Within MACE-MPA-0 (machine-learned potential), Rh2Sb [Fm-3m, No. 225] is found to have a longitudinal acoustic velocity (polycrystalline average) of 4.615 km/s, an isotropic aggregate VS of 2.206 km/s and a θD from the mean sound velocity of 280.7 K.
SnSi3O8 [Cmmm, No. 65] was studied in DFT-PBE, where its longest O bond length in the first coordination shell equals 2.191 Å.
Within DFT-PBEsol, GeSi3O8 [Immm, No. 71] (+6.75% [010]/[100] shear strain) is found to have a mean nearest-neighbor separation of 1.771 Å, a shortest Si–neighbor distance in the first coordination shell of 1.716 Å and a longest Si bond length in the first coordination shell of 1.866 Å.
Within DFT-r2SCAN, Ge3P4 [P31c, No. 159] is found to have a computed bandgap of 0.6 eV.
Ba2ZrTaO6 [P4/mmm, No. 123] was studied in DFT-PBEsol, where its formation enthalpy equals -3.4 eV/atom.
Within vdW-DF2, HfO2 [C2/m] (+0.8% biaxial strain in the (100) plane) is found to have a me* of 2.03 mₑ.
Sn2Re2S7Se [P3m1, No. 156] was studied in PBE+D3(BJ), where its density of states N(E) averaged over approximately EF ± 0.4 eV equals 0.348 states/eV per atom.
Li2Zn2AlSb [R3m, No. 160] (under uniaxial strain of -1% in the [0001] direction) was studied in DFT (LDA), where its mean ε_trans equals 0.338 %.